DFT results

Be3Zn4Te7 (R3m); SCAN (remark: doubtful: it includes the strain energy of another functional's geometry); formation energy -0.43 eV/atom